First-principles data

| Crystal | Space group | Method | Result |
|---|---|---|---|
| scandium hafnium silicide (ScHfSi2) | Amm2 | r²SCAN | E_form -0.85 eV per atom |
| europium dicarbide (EuC2) | C2/c | r²SCAN | K/μ 1.80; longitudinal speed of sound 3.97 km/s; vt 2.24 km/s; average sound speed v_avg 2.49 km/s; Debye temperature TD 289 K; lower limit of lattice thermal conductivity 0.71 W m-1 K-1 |
| Sc2CrFe5B2 | P4212 | r²SCAN | absolute value of eQV_zz/h at the chromium nucleus 11.9 MHz; highest pure quadrupole resonance frequency of chromium 5.93 MHz; EFG Vzz (B) 0.15 ×10²¹ V/m²; asymmetry parameter of the electric field gradient at B 0.59; absolute value of eQV_zz/h at the boron nucleus 0.148 MHz; highest pure quadrupole resonance frequency of boron 0.078 MHz |
| C15H7N3S2 | P21/m | r2SCAN+rVV10 shifted to the HSE06 gap | RI (long-wavelength limit) 2.01; electronic dielectric constant 4.05; n at 589 nm 2.36; zero-frequency electronic birefringence Δn(0) 0.615; birefringence at 589 nm 1.349; lowest photon energy with direct absorption coefficient α_dir ≥ 1 μm⁻¹ 2.45 eV |
| calcium tin sulfide (CaSnS3) | Pnma | r²SCAN | convex hull distance ΔE_hull 62 meV/atom; E_coh 4.06 eV per atom; ρ_calc 3.90 g/cm³; ΔEf with SOC -1.214 eV per atom |
| intermetallic BaIn6 | P4/nbm | r²SCAN | imaginary part of the interband dielectric function at 0.5 eV 44; imaginary part of the interband dielectric function at 0.75 eV 37; imaginary part of the interband dielectric function at 1 eV 45; imaginary part of the interband dielectric function at 1.25 eV 39; imaginary part of the interband dielectric function at 1.5 eV 32; imaginary part of the interband dielectric function at 2 eV 29 |
| KPdS2O8 | C2/m | HSE06 | calculated Eg (direct) 2.17 eV |
| Nb2Ti4Ge3N3 | C2/c | r²SCAN | Ge 4p orbital occupancy per atom 2.9; Ge 4p-band center vs. EF (occupied states) -3.41 eV; N 2p orbital occupancy per atom 4.1; N 2p-band center vs. EF (occupied states) -5.91 eV |
| intermetallic Y4Ni2Ga5 | P2/m | r²SCAN | EFG Vzz (Ni) 7.34 ×10²¹ V/m²; asymmetry parameter of the electric field gradient at Ni 0.27; absolute value of eQV_zz/h at the nickel nucleus 28.7 MHz; highest pure quadrupole resonance frequency of nickel 14.5 MHz |
| ordered Cs0.5Li0.5Te | I-42d | r2SCAN+rVV10 | mean atoms-in-molecules (AIM) basin volume for Cs 42.7 Å^3; mean atoms-in-molecules (AIM) basin volume for Li 4.2 Å^3; mean atoms-in-molecules (AIM) basin volume for Te 54.1 Å^3 |
| rubidium thallium calcium bromide (RbTlCaBr6) | P-31c | r2SCAN+rVV10 shifted to the HSE06 gap | ordinary refractive index at 589 nm 1.97; refractive index nc at 589 nm 1.93 |
| lanthanum (La) | P6/mmm | r²SCAN | real part of the relative permittivity at 633 nm -15; imaginary part of the dielectric constant at a wavelength of 633 nm 25 |